FrKF2 (space group R-3m, rhombohedral), -2.4% biaxial strain in the (0001) plane | r2SCAN | lattice constant a 3.959 Å | lattice constant c 20.48 Å | density 5.378 g/cm³ | mean distance to the nearest neighbour 2.785 Å | shortest distance from Fr to its first shell of neighbours 3.009 Å | longest distance from Fr to its first shell of neighbours 3.009 Å
KSrRhF6 (space group P312, trigonal), +1.5% biaxial strain in the (11-20) plane, other dimensions held | OFR2 | computed band gap 2.2 eV
Cu2MnSiSe2Te2 (space group Fmm2, orthorhombic) | PET-OMat-S+D3(BJ) (machine-learned potential) (remark: without LO-TO splitting) | highest zone-center phonon frequency 368 cm⁻¹
LuSc5N6 (space group P-3m1, trigonal) | HSE12s+SOC | computed band gap 1.0 eV
SrZnOTe (space group P6_3mc, hexagonal) | PET-OMAD-S (machine-learned potential) | bulk modulus 51 GPa
Ag4S3O3 (space group P1, triclinic), +2% biaxial strain in the (100) plane, other dimensions held | r2SCANh (remark: doubtful) | computed smallest direct gap 0.825 eV
Sr2La2O2Te3 (space group C2/m) | PBEsol (remark: doubtful) | mean electronic relative permittivity 7.050 | long-wavelength refractive index (mean over directions) 2.655
CsLiCdSe2 (space group I-4m2, tetragonal), on the lattice of CsLiCdS2 | LDA | computed band gap 1.7 eV
CaPb3Ga4O10 (space group P1, triclinic) | PBEsol | formation energy -1.7 eV per atom
B3AlN3As (space group Cm, monoclinic) | HISS | lowest optical phonon at the zone centre (negative if imaginary) 217.4 cm⁻¹
SnGeSi (space group C2/m, monoclinic), -1.6% biaxial strain in the (100) plane | rev-vdW-DF2 | density of states within about 0.2 eV of the Fermi level 0.037 states/eV per atom
LiCaN (space group P4_2/mmc, tetragonal) | evGW0@r2SCAN | computed smallest direct gap 2.461 eV
FeIr3 (space group R-3m, rhombohedral) | r2SCAN | density of states within about 0.4 eV of the Fermi level 0.870 states/eV per atom | spin polarisation near the Fermi level 24.85 % | largest spin moment on one atom 3.276 μB
Ti8Fe2ZnCd (space group I4/mmm, tetragonal) | r2SCAN | formation energy -0.1 eV per atom
LuSbO4 (space group C2/m) | r2SCAN | computed band gap 3.2 eV
Th2NAsO (space group P3m1), +1.5% biaxial strain in the (0001) plane, other dimensions held | PBEsol (remark: doubtful) | static dielectric constant 27
GdIr (space group P6_3/mmc, hexagonal) | PET-OMat-S (machine-learned potential) (remark: without LO-TO splitting) | highest zone-center phonon frequency 141 cm⁻¹
YAgTe2 (space group P-3m1, trigonal) | LDA (remark: doubtful: the gap is so narrow that the bands may be inverted) | hole mass (harmonic mean over directions) 0.180 m_e
ZrNbC2 (space group R-3m, rhombohedral) | LDA | density of states within about 0.2 eV of the Fermi level 0.310 states/eV per atom | mean Fermi velocity 6.397 10⁵ m/s
Ba2NF (space group R-3m, rhombohedral) | PBEsol | formation energy -1.8 eV per atom
SrVF6 (space group R-3m, rhombohedral), on the lattice of BaVF6 | SevenNet-0 (machine-learned potential) (remark: without LO-TO splitting) | highest zone-center phonon frequency 548 cm⁻¹
BaCaHg2Al2 (space group P-3m1, trigonal) | SevenNet-l3i5 (machine-learned potential) | elastic constant C44 11.81 GPa | Poisson's ratio (Hill average) 0.333 | longitudinal speed of sound in a polycrystal 3.034 km/s | transverse speed of sound in a polycrystal 1.517 km/s | elastic Debye temperature 166.5 K
RbBaSbCl6 (space group P312) | PBEsol | elastic Debye temperature 121.8 K
BeCu2BrCl3 (space group Cm, monoclinic), -2.4% biaxial strain in the (010) plane, other dimensions held | GFN1-xTB (tight binding) | energy relative to the unstrained cell 6.262 meV/atom | mean in-plane stress, positive in tension -1.938 GPa